Simulation summary

Within r²SCAN+rVV10, a (10-14) slab of KHoTe2 (R-3m, no. 166) (remark: 4f levels left out) is found to have an ionisation energy of 4.8 eV.

Sr24SnGe7O40 (Imm2) was studied in r²SCANh, where its theoretical VBM–CBM gap equals 3.9 eV.

Within DD-RSH-CAM with spin-orbit coupling, CaLaAlO4 (P2_12_12_1, no. 19) is found to have a theoretical DD-RSH-CAM minimum direct gap minus fundamental gap of 0.00 eV.

A (010) slab of La2Pd5Cu5 (Pmmm, no. 47) was studied in r2SCAN, where its surface energy γ equals 1.4 J/m^2.